{"formula": "AlB7P8", "sg": "Imm2", "xc": "LAK", "remark": "doubtful: it includes the strain energy of another functional's geometry", "ΔEf [eV atom⁻¹]": 0.06}
{"formula": "PbAs2Nb2O9", "sg": "I4/mmm, tetragonal", "xc": "LDA", "remark": "doubtful: it includes the strain energy of another functional's geometry", "ΔEf [eV atom⁻¹]": -2.20}
{"formula": "ZrSi2O6", "sg": "C222", "xc": "PW91", "remark": "doubtful: it includes the strain energy of another functional's geometry", "ΔEf [eV atom⁻¹]": -2.95}
{"formula": "half-Heusler ZrCoBi", "xc": "MACE-MPA-0 (machine-learned potential)", "ΔEf [eV atom⁻¹]": -0.41}
{"formula": "TiSiC2", "sg": "P63mc, hexagonal", "xc": "PBE", "ΔEf [eV atom⁻¹]": -0.12}
{"formula": "CuGaO2 (copper gallium oxide)", "sg": "I4mm, tetragonal", "xc": "r2SCAN+D3(BJ)", "ΔEf [eV atom⁻¹]": -0.93}
{"formula": "KBeN", "sg": "Cmce, orthorhombic", "xc": "PBEsol", "ΔEf [eV atom⁻¹]": -0.55}
{"formula": "CdI2-type hafnium diselenide", "xc": "r2SCAN+rVV10", "ΔEf [eV atom⁻¹]": -1.56}
{"formula": "Mo2CB", "sg": "R-3m", "xc": "LDA", "ΔEf [eV atom⁻¹]": -0.09}
{"formula": "MoSeTe", "sg": "P-6m2, hexagonal", "xc": "LDA", "ΔEf [eV atom⁻¹]": -0.48}
{"formula": "Tl3Ga3S2Se4", "case": "freestanding sheet", "xc": "PBE", "remark": "doubtful: it includes the strain energy of another functional's geometry", "ΔEf [eV atom⁻¹]": -0.37}
{"formula": "MnPdCoPt5", "sg": "Pmm2, orthorhombic", "xc": "PW91", "ΔEf [eV atom⁻¹]": -0.18}